Computed values

Calculations on SnNi6W [No. 25] with DFT (r2SCAN) yield a bulk modulus of 225 GPa.
Calculations on the (120) facet of IrSiAs [No. 31] with DFT (r2SCAN) yield a work function of 5.03 eV.
With DFT (r2SCAN), we obtain for Tc2P [No. 62] a shear modulus of 163 GPa and a Young's modulus of 407 GPa.
With DFT (r2SCAN), we obtain for Na2MoO4 [Pnma] a net magnetic moment of 0.00 μB per atom.
With DFT (r2SCAN), we obtain for Pt5Mg3B [No. 26] a density of 13.28 g/cm³, an energy above competing phases of 40 meV/atom, a cohesive energy of 5.13 eV/atom and a states at Fermi level of 0.20 per eV per atom.
With HSE06+D3, we obtain for N8O16ClF48P7 [No. 65] a volume of 12.6 Å³ per atom.
Calculations on Ni(HCO3)2 [No. 61] with r2SCAN+U yield a shear modulus of 18 GPa and a Young's modulus of 48 GPa.
With DFT (r2SCAN), we obtain for a neutral vacant oxygen site in Pa4NdO10 [No. 166] (remark: 4f moments left out) a change of the net moment by a vacancy of -0.05 μB.
Calculations on MgHf2N3 [Pnma] with DFT (r2SCAN) yield a shear modulus of 183 GPa and a Young's modulus of 439 GPa.
With PET-MAD, on structures that it relaxed and DFT didn't, we obtain for the (130) surface of Mg2Pt5 [Ibam] (remark: on (130), with the saddle 0.40 eV below the gas) a barrier to splitting gaseous H2O by a learned potential, which relaxed the structures of 0.00 eV.
With DFT (r2SCAN), we obtain for Pd5Ra [No. 62] an elongation of the equilibrium shape of 1.24, a flatness of the equilibrium shape of 1.04, a share of the equilibrium shape on its main form of face of 34 %, a mean surface energy of the equilibrium shape of 1.02 J/m², a formation energy of a 5 nm particle of -0.074 eV per atom and a sphericity of the equilibrium shape of 0.94.
With DFT (r2SCAN), we obtain for NbRb2O3 [No. 12] a calculated band gap of 1.09 eV.
Calculations on Ga2Ni3GeSi3 [No. 64] with DFT (r2SCAN) yield a calculated band gap of 0.00 eV.
Calculations on the (001) facet of PdCs2GeO4 [No. 84] with DFT (r2SCAN) (remark: may be polar) yield a surface energy of 0.38 J/m².
With DFT (r2SCAN), we obtain for Pb2Tl2Cu [No. 100] a density of 11.01 g/cm³, an energy above competing phases of 131 meV/atom, a cohesive energy of 2.63 eV/atom and a states at Fermi level of 0.50 per eV per atom.
With DFT (r2SCAN), we obtain for Ti3FeMg2N6 [No. 12] a density of 4.76 g/cm³, an energy above competing phases of 19 meV/atom, a cohesive energy of 5.62 eV/atom and a states at Fermi level of 0.11 per eV per atom.